First-principles data

Calculations on the (100) face of Fe$_4$Pd$_4$Ni$_5$ (I4/m, no. 87) (4.7 Å thick film) with AM05 yield a net spin moment of 1.33 μB per atom.
Calculations on the (11-20) face of IrCo (P-6m2, no. 187) (5.3 Å thick film) with PBEsol yield a net spin moment of 1.10 μB per atom.
Calculations on a film with its surfaces parallel to the (110) planes of Ti$_3$Co$_2$Cu (approximately 8 Å thick) with LDA yield a net spin moment of 0.00 μB per atom.
With r2SCAN, we obtain for the (001) surface of NaCrF6 (Fm-3m) (4.1 Å film) a net spin moment of 0.12 μB per atom.
With rVV10+SOC, we obtain for the (110) face of CoNiZn$_2$ (Fm-3m, no. 225) (4.0 Å thick film) a net spin moment of 0.25 μB per atom.
Calculations on the (010) face of Ca$_3$Co$_4$Ga$_2$ (C2/m, no. 12) (4.1 Å thick film) with HSE06 yield a net spin moment of 0.72 μB per atom.
With HSE06, we obtain for the (10-10) surface of FeCo3 (P-3m1) (4.2 Å film) a net spin moment of 2.23 μB per atom.
With BEEF-vdW, we obtain for the (100) face of ScCo$_4$Sb$_2$ (P4$_2$/mnm, no. 136) (10.9 Å thick film) a net spin moment of 0.85 μB per atom.